Calculated properties

NbTe2 (space group P63/mmc); r²SCAN+rVV10 (remark: the magnetic order is undecided); net magnetic moment 0.3 μB/atom
palladium sulfide (space group R-3m, rhombohedral); vdW-DF-cx; net magnetic moment 0.0 μB/atom
BaY6Si3B6O24F2 (space group P3m1); DFT-HSE06; net magnetic moment 0.0 μB/atom
Tb32AgPo31 (space group Pm-3m, cubic); r²SCAN+rVV10 (remark: 4f moments left out); net magnetic moment 0.0 μB/atom
CaZn2As2 (space group P-3m1, trigonal); DFT-r2SCAN; net magnetic moment 0.0 μB/atom
Ti2ReRu (space group P4/mmm); DFT-r2SCAN; net magnetic moment 0.0 μB/atom
CaCd7Be8O16 (space group I-4); r²SCANh; net magnetic moment 0.0 μB/atom
Li16Tl15Zn16PtS32 (space group P1, triclinic); r²SCANh (remark: the magnetic order is undecided); net magnetic moment 0.0 μB/atom